DFT results

## ScPtSn in P-62m
MS2 results
reflectivity at 589 nm: 50.83 %
refractive index at a wavelength of 589 nm: 4.263
imaginary part of the refractive index at 589 nm: 2.642
refractive index at a wavelength of 193 nm: 1.591
imaginary part of the refractive index at 193 nm: 2.337

## V3Cr4 in No. 160, Ti(V) (site 1 of 3), 1 in 12
DFT-r2SCAN results
cell length a: 4.078 Å
c-axis lattice parameter: 17.68 Å
⟨d⟩ from the doped site to its 14 NNs: 2.693 Å
volume change per atom: 0.846 %

## In2PBi in No. 122
DFT (LDA) results
V/N: 30.1 A^3/atom

## In3Al2P2As3 in No. 44, As(i)^0, 30-atom cell
DFT-r2SCAN results
remark: doubtful
total spin moment per cell: 0.500 μB
largest single-site spin moment (m_max): 0.090 μB

## Ti2MnTe6 in No. 12, 2D sheet, 1 layer
DFT-HSE06 results
magnetic moment per atom: 0.37 Bohr magnetons per atom

## Ga8AsSb7 in No. 3, Sb(Ga)^0 (site 2 of 4), 32-atom cell, from the pure elements
PET-OMAD-S+D3(BJ) (machine-learned potential) results
ΔE_f: 1.32 eV

## TiMn2Sb in Fm-3m
PBEsol+DMFT results
maximum PM-phase persistent d-shell moment: 1.740 μB
max. instantaneous d moment: 2.587 μB

## α-Ta2C in P-3m1
DFT (LDA) results
D(E) averaged from about 0.4 eV below to about 0.4 eV above E_F: 0.302 states/eV per atom

## Hg4S2SeTe in No. 25
DFT-HSE06 results
calculated E_gap (HOMO-LUMO): 0.000 eV

## IrIn2BiO8 (010) surface in No. 65, 10.4 Å film
mBEEF results
remark: not the ground state
magnetic moment per atom: 0.16 Bohr magnetons per atom

## NaBeP in No. 194
DFT-HSE06 results
cell length a: 3.669 Å
c-axis lattice parameter: 8.786 Å
density: 2.042 g/cm^3
⟨d_NN⟩: 2.430 Å
shortest nearest-neighbor distance: 2.119 Å

## CaMg2S3 in No. 71, V(Mg)^0, 30-atom cell, from the pure elements
PET-OMat-S (machine-learned potential) results
ΔE_f: 5.24 eV